Computed values

Li2PdIn (F-43m), (110) top surface, current in that plane and perpendicular to [1-10], single crystal with fully diffuse surfaces / r2SCAN + a Boltzmann size-effect model (remark: not checked against measurements; its bulk resistivity comes from a calculation that missed its lab check) / 295 K resistivity of a 5 nm-thick film: 16.1 micro-ohm cm / 295 K resistivity of a 10 nm-thick film: 12.5 micro-ohm cm / 295 K resistivity of a 20 nm-thick film: 10.4 micro-ohm cm
amorphous In-Ga-Zn oxide (In:Ga:Zn = 4:2:3), O atom (bonded to 3 In; 2.88 Å from the defect) at an O vacancy holding one H (charge +1; as H on metal; the missing O was bonded to 3 In; nearest metals In at 2.0 Å, In at 2.2 Å, In at 2.2 Å, Ga at 3.0 Å and Zn at 3.1 Å) / r2SCAN (remark: not checked against measurements; a learned potential made the glass; without the cell's charged background, about 0.2 eV higher per unit of positive charge; with the core hole its sign may differ) / initial-state ΔBE(O 1s) vs. the O mean in the defect-free film: -0.50 eV / defect-induced initial-state shift in the O 1s binding energy of the same atom: 0.10 eV
indium gallium zinc oxide InGaZnO$_4$ (P2/m), antisite zinc on the indium sublattice, Ga and Zn ordered in rows, charge 0, spin 1/2, on the In site with 6 O at a mean 2.19 Å, about C2h symmetry, nucleus: In with 6 O at 2.16 to 2.23 Å, 2.18 Å from the atom with the most spin, mean of 2 alike / DD-PBE0 on HSE06 geometries (remark: the isotropic part lacks core polarization) / ¹¹⁵In isotropic hyperfine constant: -64.1 MHz / ¹¹⁵In dipolar hyperfine coupling T (A∥ = A$_{iso}$ + 2T): 0.69 MHz
Si-substituted ZrO$_2$ (monoclinic, P21/c) with a Si cation fraction of 12.5%, stress-free, one quasi-random Zr28Si4O64 cell / HSE06 on r2SCAN+rVV10 geometries (remark: not checked against measurements; the monoclinic phase is strongly distorted; a more distorted form of the stress-free monoclinic phase is lower) / theoretical electronic band gap (counting any defect levels): 5.51 eV
the aqueous cleavage of the Al-N bond of [Al(OH)3-NH2]⁻ (a cluster model of AlN in an alkali) by water, 3 further explicit waters, in pure water, hydrolysis / LC-ωPBE-D3(BJ)/SMD//B3LYP-D4 (remark: this method missed its lab check; the metal has fewer neighbors than in many solids, so may react far more easily than its film; the metal may hold too few waters; ωB97M-V's barriers on metals are below measured ones) / largest free energy barrier at 25 °C measured from the reactants or any preceding minimum: 8.0 kJ mol⁻¹ / log10 of the pseudo-first-order Eyring rate constant per bond in s⁻¹ at 25 °C in pure water: 11.4
the gas-phase dissociation BaI2⁻ → BaI + I⁻ / ωB97M-V//ωB97X-D3(BJ) (remark: not checked against measurements) / energy of dissociation at 0 K: 1.99 eV
charge-compensated Y/Sc co-doped polar orthorhombic Hf$_{0.5}$Zr$_{0.5}$O$_2$ (Pca2_1) with Y on 3.12% and Sc on 3.12% of cation sites and vacancies on 1.56% of O sites, stress-free, one quasi-random Hf15Zr15YScO63 cell, uniform polarization reversal through the tetragonal structure / r2SCAN (remark: not checked against measurements) / switching barrier E$_b$: 47.9 meV per formula unit / energy difference between the reversed and initial states at fixed dopant positions: 10.2 meV per formula unit / spontaneous polarisation along c, taken as half the switched charge: 48.0 μC/cm2
In-Zn-O in the amorphous phase (In:Zn at. ratio 1:1), O atom (neighbours Zn at 1.91 Å (which has 4 O), Zn at 1.97 Å (3 O), In at 2.18 Å (5 O), In at 2.48 Å (6 O); 3.02 Å from the defect) at interstitial H (charge -1; as H on metal; nearest metals Zn at 1.6 Å, Zn at 1.8 Å, In at 2.6 Å, In at 2.8 Å and Zn at 3.2 Å) / r2SCAN (remark: not checked against measurements; a learned potential made the glass; usually not the lowest form at this charge; includes a lasting rearrangement of the glass; without the cell's charged background, about 0.2 eV higher per unit of positive charge; with the core hole its sign may differ) / initial-state ΔBE(O 1s) vs. the O mean in the defect-free film: 0.18 eV / defect-induced initial-state shift in the O 1s binding energy of the same atom: 0.32 eV
single interstitial Ru atom in a-La$_2$O$_3$, charge +1, mean over cells' lowest sites / r2SCAN (remark: a learned potential made the glass) / QTAIM charge of Ru: 0.58 e / total spin moment M$_{tot}$: 1 μB
single interstitial Ni atom in a-Si$_3$N$_4$, charge +1, mean over cells / r2SCAN (remark: a learned potential made the glass; the guest binds to a flaw of the glass in some cells) / Bader charge on the nickel (Ni) atom before migration: 0.61 e / total magnetic moment in the initial state of migration: 1 μB / nearest-neighbor distance of Ni in the initial state of migration: 1.96 Å / glass strain energy at the initial minimum of the migration path: 0.85 eV
molybdenite (MoS$_2$) (P6$_3$/mmc), carbon incorporated on the molybdenum sublattice / DD-RSH-CAM / nearest-neighbour C–S distance, charge state 0: 1.83 Å / carbon displacement from the lattice site in the 0 charge state: 0.87 Å / nearest-neighbour C–S distance, charge state -1: 1.82 Å / carbon displacement from the lattice site in the -1 charge state: 0.81 Å / nearest-neighbour C–S distance, charge state -2: 1.82 Å / carbon displacement from the lattice site in the -2 charge state: 0.78 Å
SnO2 (P42/mnm) with Mo on 4.17% of the Sn sites (1.1×10²¹ cm⁻³), periodic array of neutral dopants, at the undoped r2SCAN lattice, no spin-orbit coupling / HSE06 on r2SCAN geometries (remark: this method missed its lab check; other states lie between the host-like edges) / theoretical doped-minus-undoped band gap difference using the host-like band edges: 0.138 eV